| Crystal | Symmetry | Method | Result |
|---|---|---|---|
| orthorhombic Pd6Fe2Sb | Fmmm | DFT (r2SCAN) | number of electrons in occupied 5p states per Sb atom 3.4; band center ε_5p − EF of occupied Sb states -4.72 eV |
| trigonal TaHfCAs | P-3m1 | DFT (r2SCAN) | number of electrons in occupied 5d states per Hf atom 3.0; number of electrons in occupied 5d states per Ta atom 3.9; number of electrons in occupied 2p states per C atom 3.3; band center ε_2p − EF of occupied C states -4.45 eV; number of electrons in occupied 4s states per As atom 1.5; band center ε_4s − EF of occupied As states -11.95 eV |
| orthorhombic OsUB4 | Cmmm | DFT (r2SCAN) | number of electrons in occupied 2p states per B atom 2.3; band center ε_2p − EF of occupied B states -5.21 eV |
| Cs2KRhH6 | Fm-3m | DFT (r2SCAN) | number of electrons in occupied 5p states per Cs atom 6.0; band center ε_5p − E_VBM of occupied Cs states -7.80 eV; number of electrons in occupied 3p states per K atom 6.0; band center ε_3p − E_VBM of occupied K states -14.25 eV; number of electrons in occupied 4d states per Rh atom 8.3; band center ε_4d − E_VBM of occupied Rh states -0.86 eV |
| Sr3La2Ge4 | P21/c | DFT (r2SCAN) | number of electrons in occupied 5d states per La atom 2.2; band center ε_5d − E_VBM of occupied La states -1.89 eV; number of electrons in occupied 4f states per La atom 0.2; band center ε_4f − E_VBM of occupied La states -1.07 eV; number of electrons in occupied 4s states per Ge atom 1.5; band center ε_4s − E_VBM of occupied Ge states -7.73 eV |
| orthorhombic CoMnB3 | Cmcm | DFT (r2SCAN) | number of electrons in occupied 3d states per Mn atom 5.7; band center ε_3d − EF of occupied Mn states -3.19 eV; number of electrons in occupied 3d states per Co atom 7.8; band center ε_3d − EF of occupied Co states -2.36 eV; number of electrons in occupied 2p states per B atom 2.7; band center ε_2p − EF of occupied B states -5.99 eV |
| tetragonal Ni4YbAs2 | P42/mnm | DFT (r2SCAN) | number of electrons in occupied 5d states per Yb atom 2.3; number of electrons in occupied 4f states per Yb atom 13.7; band center ε_4f − EF of occupied Yb states -0.38 eV; number of electrons in occupied 3d states per Ni atom 8.8; band center ε_3d − EF of occupied Ni states -1.94 eV; number of electrons in occupied 4s states per As atom 1.5 |
| Sr3ZnBi | C2/m | r2SCAN+rVV10 | number of electrons in occupied 3d states per Zn atom 10; band center ε_3d − EF of occupied Zn states -7.27 eV; number of electrons in occupied 6s states per Bi atom 1.9; band center ε_6s − EF of occupied Bi states -10.41 eV; number of electrons in occupied 6p states per Bi atom 4.9; band center ε_6p − EF of occupied Bi states -1.86 eV |
| tetragonal ZnFe2MoN | P4/mmm | DFT (r2SCAN) | number of electrons in occupied 2p states per N atom 4.2; band center ε_2p − EF of occupied N states -7.08 eV |
| monoclinic VInO4 | C2/m | DFT (r2SCAN) | number of electrons in occupied 5s states per In atom 0.5; band center ε_5s − E_VBM of occupied In states -5.28 eV; number of electrons in occupied 5p states per In atom 0.6; band center ε_5p − E_VBM of occupied In states -3.53 eV; number of electrons in occupied 3d states per V atom 2.9; band center ε_3d − E_VBM of occupied V states -3.04 eV |
| rhombohedral Rh4MgYSb2 | R-3m | DFT (r2SCAN) | number of electrons in occupied 5p states per Sb atom 3.4; band center ε_5p − EF of occupied Sb states -4.64 eV |
| monoclinic C5H4ClN2O2Rh | P21/c | r2SCAN+rVV10 | number of electrons in occupied 2p states per N atom 3.4; band center ε_2p − E_VBM of occupied N states -7.17 eV; number of electrons in occupied 1s states per H atom 0.6; band center ε_1s − E_VBM of occupied H states -8.49 eV; number of electrons in occupied 3p states per Cl atom 5.6; band center ε_3p − E_VBM of occupied Cl states -3.40 eV |
| monoclinic NpIn3Cl6 | P21/c | r2SCAN+U | number of electrons in occupied 5s states per In atom 1.9; band center ε_5s − E_VBM of occupied In states -2.65 eV; number of electrons in occupied 5p states per In atom 0.7; number of electrons in occupied 6d states per Np atom 1.6; number of electrons in occupied 5f states per Np atom 4.2; band center ε_5f − E_VBM of occupied Np states -0.33 eV |
| tetragonal CuNi2Mg2Sc5 | P4/mbm | DFT (r2SCAN) | number of electrons in occupied 3d states per Sc atom 2.0; band center ε_3d − EF of occupied Sc states -1.62 eV; number of electrons in occupied 3d states per Ni atom 8.9; band center ε_3d − EF of occupied Ni states -2.31 eV; number of electrons in occupied 3d states per Cu atom 9.7; band center ε_3d − EF of occupied Cu states -3.40 eV |
| tetragonal Ru2VSc | P4/mmm | DFT (r2SCAN) | number of electrons in occupied 3d states per Sc atom 1.9; band center ε_3d − EF of occupied Sc states -2.69 eV; number of electrons in occupied 3d states per V atom 3.7; band center ε_3d − EF of occupied V states -2.46 eV; number of electrons in occupied 4d states per Ru atom 7.4; band center ε_4d − EF of occupied Ru states -2.79 eV |
| orthorhombic GaCa6Si2 | Immm | DFT (r2SCAN) | number of electrons in occupied 4s states per Ga atom 1.7; band center ε_4s − EF of occupied Ga states -5.35 eV; number of electrons in occupied 4p states per Ga atom 3.5; band center ε_4p − EF of occupied Ga states -0.85 eV; number of electrons in occupied 3p states per Si atom 4.0; band center ε_3p − EF of occupied Si states -1.69 eV |
| triclinic C9H6N2S | P-1 | r2SCAN+rVV10 | number of electrons in occupied 2p states per C atom 2.7; band center ε_2p − E_VBM of occupied C states -5.04 eV; number of electrons in occupied 1s states per H atom 0.7; band center ε_1s − E_VBM of occupied H states -5.58 eV; number of electrons in occupied 2p states per N atom 3.5; band center ε_2p − E_VBM of occupied N states -3.57 eV |
| tetragonal RhRu2YC | P4/mmm | DFT (r2SCAN) | number of electrons in occupied 4d states per Y atom 2.0; band center ε_4d − EF of occupied Y states -2.65 eV; number of electrons in occupied 4d states per Ru atom 7.1; band center ε_4d − EF of occupied Ru states -2.35 eV; number of electrons in occupied 4d states per Rh atom 8.0; band center ε_4d − EF of occupied Rh states -3.04 eV |
| trigonal LaSrTlCl6 | P-31c | r2SCAN+rVV10 | number of electrons in occupied 6s states per Tl atom 2.0; band center ε_6s − E_VBM of occupied Tl states -2.72 eV; number of electrons in occupied 6p states per Tl atom 0.7; number of electrons in occupied 5d states per La atom 1.5; number of electrons in occupied 4f states per La atom 0.2; band center ε_4f − E_VBM of occupied La states -1.44 eV |
| triclinic HgAg2F6 | P-1 | r2SCAN+rVV10 | number of electrons in occupied 4d states per Ag atom 9.3; band center ε_4d − E_VBM of occupied Ag states -2.47 eV; number of electrons in occupied 5d states per Hg atom 9.9; band center ε_5d − E_VBM of occupied Hg states -4.54 eV; number of electrons in occupied 2p states per F atom 5.7; band center ε_2p − E_VBM of occupied F states -3.42 eV |
| C16H11ClO2 | P-1 | r2SCAN+rVV10 | number of electrons in occupied 3p states per Cl atom 5.1; band center ε_3p − E_VBM of occupied Cl states -3.23 eV |
| orthorhombic AlLa6Ge2 | Immm | DFT (r2SCAN) | number of electrons in occupied 5d states per La atom 2.1; band center ε_5d − EF of occupied La states -1.32 eV; number of electrons in occupied 4f states per La atom 0.1; band center ε_4f − EF of occupied La states -1.04 eV; number of electrons in occupied 3p states per Al atom 2.2; band center ε_3p − EF of occupied Al states -1.17 eV |
| BaSrGa2Si2 | P-3m1 | DFT (r2SCAN) | number of electrons in occupied 3p states per Si atom 3.3; band center ε_3p − EF of occupied Si states -3.05 eV |
| MgSnP2O7 | P-1 | DFT (r2SCAN) | number of electrons in occupied 2p states per O atom 5.1; band center ε_2p − E_VBM of occupied O states -4.51 eV |
| monoclinic C10H11NO8Zn | P21 | r2SCAN+rVV10 | number of electrons in occupied 2p states per N atom 3.7; band center ε_2p − E_VBM of occupied N states -5.63 eV; number of electrons in occupied 1s states per H atom 0.5; band center ε_1s − E_VBM of occupied H states -6.53 eV; number of electrons in occupied 3d states per Zn atom 10; band center ε_3d − E_VBM of occupied Zn states -4.49 eV |
| monoclinic NaRb2AsO4 | P21/m | DFT (r2SCAN) | number of electrons in occupied 4p states per Rb atom 6.0; band center ε_4p − E_VBM of occupied Rb states -9.08 eV; number of electrons in occupied 4s states per As atom 0.5; band center ε_4s − E_VBM of occupied As states -7.21 eV; number of electrons in occupied 4p states per As atom 1.2; band center ε_4p − E_VBM of occupied As states -3.75 eV |
| triclinic C17H38N4O3 | P1 | r2SCAN+rVV10 | number of electrons in occupied 2p states per C atom 2.9; band center ε_2p − E_VBM of occupied C states -5.50 eV; number of electrons in occupied 1s states per H atom 0.7; band center ε_1s − E_VBM of occupied H states -5.56 eV; number of electrons in occupied 2p states per O atom 4.8; band center ε_2p − E_VBM of occupied O states -3.82 eV |
| orthorhombic PaNaOSe2 | Cmcm | DFT (r2SCAN) | number of electrons in occupied 4p states per Se atom 4.5; band center ε_4p − E_VBM of occupied Se states -1.98 eV |
| monoclinic BeRbSbTe3 | P21/m | r2SCAN+rVV10 | number of electrons in occupied 4p states per Rb atom 6.0; band center ε_4p − E_VBM of occupied Rb states -11.57 eV; number of electrons in occupied 5s states per Sb atom 1.9; band center ε_5s − E_VBM of occupied Sb states -8.40 eV; number of electrons in occupied 5p states per Sb atom 2.6; number of electrons in occupied 5s states per Te atom 1.7 |
| orthorhombic TiLaCaO4 | Aem2 | r2SCAN+U | number of electrons in occupied 5d states per La atom 1.2; band center ε_5d − E_VBM of occupied La states -5.34 eV; number of electrons in occupied 4f states per La atom 0.2; band center ε_4f − E_VBM of occupied La states -4.48 eV; number of electrons in occupied 3d states per Ti atom 2.2; band center ε_3d − E_VBM of occupied Ti states -3.87 eV |
| monoclinic Hg2AuNa8 | C2/m | DFT (r2SCAN) | number of electrons in occupied 5d states per Au atom 9.9; band center ε_5d − EF of occupied Au states -4.15 eV; number of electrons in occupied 5d states per Hg atom 10; band center ε_5d − EF of occupied Hg states -7.56 eV |
| triclinic C12H22CoO6 | P-1 | r2SCAN+rVV10 | number of electrons in occupied 3d states per Co atom 7.2; band center ε_3d − E_VBM of occupied Co states -1.94 eV; number of electrons in occupied 1s states per H atom 0.6; band center ε_1s − E_VBM of occupied H states -6.41 eV; number of electrons in occupied 2p states per C atom 2.8; band center ε_2p − E_VBM of occupied C states -6.38 eV |